* α-quartz SiO2 (P3221), interstitial Au, charge +2, spin 1/2, about C2 symmetry, nucleus: O with 2 Si at 1.62 to 1.66 Å, 2.58 Å from the atom with the most spin, mean of 2 alike: r2SCAN on HSE06 geometries (remark: in a test radical the isotropic part was over 25% off the all-electron value) ¹⁷O Fermi contact term -24.2 MHz, uniaxial hyperfine constant b of the oxygen-17 nucleus (A∥ = a + 2b) -6.62 MHz
* HfO₂ (Pca2₁), oxygen vacancy (V_O), charge +1, spin 1/2, on the O site with 3 Hf at a mean 2.10 Å, about C1 symmetry, nucleus: O with 4 Hf at 2.09 to 2.34 Å, 4.49 Å from the atom with the most spin: DD-PBE0 on HSE06 geometries (remark: the electron may be partly the host's own) ¹⁷O Fermi contact term -13.2 MHz, uniaxial hyperfine constant b of the oxygen-17 nucleus (A∥ = a + 2b) -4.09 MHz, local spin population from Voronoi analysis 0.065 electrons
* InGaZnO4 (P2/m), N on O's site next to Zn on Ga's site, Ga and Zn ordered in rows, charge +1, spin 1/2, on the O site with 2 Ga and 2 Zn at a mean 1.99 Å, about Cs symmetry, nucleus: O with 1 N at 1.35 Å and 1 In at 2.14 Å, 1.35 Å from the atom with the most spin: r2SCAN on HSE06 geometries (remark: this charge is never the stable one; in a test radical the isotropic part was over 25% off the all-electron value) ¹⁷O Fermi contact term -48.1 MHz, uniaxial hyperfine constant b of the oxygen-17 nucleus (A∥ = a + 2b) -55.3 MHz
* corundum (Al₂O₃), chlorine-vacancy pair (Cl_O–V_Al), charge -1, spin 1/2, about C1 symmetry, nucleus: O with 4 Al at 1.85 to 2.08 Å, 2.31 Å from the atom with the most spin: PBEsol on HSE06 geometries ¹⁷O Fermi contact term -18.4 MHz, uniaxial hyperfine constant b of the oxygen-17 nucleus (A∥ = a + 2b) -18.5 MHz, ¹⁷O quadrupole coupling constant 2.84 MHz, local spin population from Voronoi analysis 0.113 electrons